Computed values

[r²SCAN] Yb2MgSi2 (P4/mbm), (100) surface, ending in half a plane of Mg over Si: mean of the two principal surface stresses (tension positive) = 0.5 N/m
[r2SCAN+rVV10 with HSE06 band edges] C12H16CaK2N12O16 (C2/m), O vacancy, site 4h at 0 0.39 0.5, in equilibrium with the phases into which the crystal would decompose (remark: further charges may be stable): defect formation energy of the +2 charge state for EF at the valence band edge = -0.61 eV, defect formation energy of the +1 charge state for EF at the valence band edge = 0.55 eV, defect formation energy of the 0 charge state for EF at the valence band edge = 2.03 eV, defect formation energy of the -1 charge state for EF at the valence band edge = 7.62 eV
[r²SCAN] BaPt4Si4(110) (I4/m, #87), terminated by a half layer of Ba, with Pt beneath: outward displacement of the outermost Ba atoms relative to the slab centre = -0.08 angstrom
[r²SCAN] palmierite-type Ba3Nb2O8(01-15), O-terminated, with 2 O beneath: calculated forbidden gap width at the crystal surface = 4.74 eV
[HSE06] wurtzite ZnO (P63mc), Cu on Zn's site next to interstitial Li: (+1/0) charge transition level above the VBM = 1.63 eV, (+1/0) charge transition level below the CBM = 0.90 eV
[r2SCAN with HSE06 band edges] HgP2 (Pna2_1, #33), substitutional S impurity at the P site (S_P), Wyckoff position 4a at (0.01, 0.73, 0.15), chemical potentials most favourable to the defect: defect formation energy of the +1 charge state for EF at the valence band edge = -0.25 eV, defect formation energy of the -1 charge state for EF at the valence band edge = 2.57 eV
[HSE06] HfZrO4 (Pc, #7), F–Mg defect pair (F_O–Mg_Hf), alloy in an ordered configuration: binding energy of the complex ((F_O–Mg_Hf)^{-1} formed from F_O^{+1} + Mg_Hf^{-2}, energy cost of separating the pair) = 0.85 eV
[HSE06] ZnCdTe (Zn fraction 0.1) (P6_3mc, #186), disordered solid solution: calculated band gap including spin-orbit coupling = 1.40 eV, calculated Eg bowing factor = 0.29 eV; vs experiment: Zn0.1Cd0.9Te (alloy, F-43m): band gap = 1.58 eV (single crystal, 300 K, grown from zone-refined precursors)